Formula & Symmetry & Method & Remark & Result \\
\hline
Hf2Ni9Sn & P4/mmm & DFT-r2SCAN & - & mean Bader charge (Hf) 1.60 e; mean Bader charge (Ni) -0.42 e; mean Bader charge (Sn) 0.56 e \\
AlZrBr$_{7}$ & Pc & r²SCAN+rVV10 & - & energy above hull 34 meV/atom; cohesive energy 3.63 eV/atom; density 3.50 g/cm³ \\
AgIrAsO6 & P-31c & DFT-r2SCAN & - & largest spin moment within a sphere 0.72 μB \\
Pt$_{3}$CuSn & C2/c & DFT-r2SCAN & - & resistivity times mean free path along worst axis 13.2 ×10⁻¹⁶ Ω m² \\
MgPd$_{5}$Au$_{6}$ & Immm & DFT-r2SCAN & - & mean interband ε2 from 800 to 2500 nm 25 \\
Rb$_{2}$NaMgCl$_{5}$ & Cmc2$_{1}$ & r²SCAN+rVV10 & - & electron mass (along a) 0.40 m_e; electron mass (along b) 0.45 m_e; electron mass (along c) 0.47 m_e \\
NaRaPS$_{4}$ & P2$_{1}$/m & r²SCAN+rVV10 shifted to the HSE06 gap & - & refractive index at long wavelengths 2.02; electronic permittivity 4.07; refractive index at 589 nm 2.08; birefringence at long wavelengths 0.048; birefringence at 589 nm 0.055; Abbe number 23 \\
CaVMnP$_{2}$ & I$\bar{4}$m2 & DFT-r2SCAN & metallic, and in good metals electrons carry most of the heat & bulk over shear modulus 2.01; longitudinal sound speed 5.00 km/s; transverse sound speed 2.73 km/s; mean sound speed 3.05 km/s; Debye temperature 349 K; minimum lattice thermal conductivity 0.86 W/(m K) \\
Nb$_{2}$MoTe$_{2}$Se$_{4}$ & R3m & r²SCAN+rVV10 & metallic, and in good metals electrons carry most of the heat & bulk over shear modulus 1.66; longitudinal sound speed 3.40 km/s; transverse sound speed 1.97 km/s; mean sound speed 2.18 km/s; Debye temperature 227 K; minimum lattice thermal conductivity 0.50 W/(m K) \\
Mn$_{3}$Sn$_{2}$V(PO$_{4}$)$_{6}$ & R3 & r²SCAN+U & - & hole mass (in the ab plane) 21 m_e; hole mass (along c) 6.3 m_e \\
NbAg$_{2}$Au$_{8}$ & C2/m & DFT-r2SCAN & - & electrons per atom (filled shells, Nb 4d) 4.4; band centre from the Fermi level (filled shells, Nb 4d) -2.83 eV; electrons per atom (filled shells, Ag 4d) 9.9; band centre from the Fermi level (filled shells, Ag 4d) -4.62 eV; electrons per atom (filled shells, Au 5d) 9.7; band centre from the Fermi level (filled shells, Au 5d) -4.72 eV \\
C5H4OS3 & P21/c & r²SCAN+rVV10 & - & electrons per atom (filled shells, C 2p) 2.6; band centre from the valence band top (filled shells, C 2p) -5.88 eV; electrons per atom (filled shells, H 1s) 0.7; band centre from the valence band top (filled shells, H 1s) -6.07 eV; electrons per atom (filled shells, O 2p) 4.6; band centre from the valence band top (filled shells, O 2p) -4.77 eV \\
Mg2Rh3Ga & P-3m1 & DFT-r2SCAN & - & nearest neighbours (Mg–Rh) 2.61 Å; nearest neighbours (Rh–Ga) 2.62 Å \\
LiAcMgPt$_{2}$ & I$\bar{4}$m2 & DFT-r2SCAN & - & permittivity at 633 nm (ε1) -2.4; permittivity at 633 nm (ε2) 12 \\
Ru$_{4}$Al$_{3}$Si & P4/mmm & DFT-r2SCAN & - & unscreened plasma energy of free electrons 6.95 eV; least unscreened plasma energy over polarisations 5.97 eV; lowest plasmon 1.99 eV; width of clear window above plasmon 0.00 eV; plasmonic quality −ε1/ε2 at 633 nm 0.12; sunlight absorbed by an opaque piece 37 % \\
Be$_{2}$TeSe & I$\bar{4}$2d & DFT-r2SCAN & - & shear modulus 49.0 GPa; Young's modulus 119 GPa; Poisson ratio 0.21; density 4.71 g/cm³; hydrostatic bulk modulus 68.4 GPa; universal anisotropy index 0.34 \\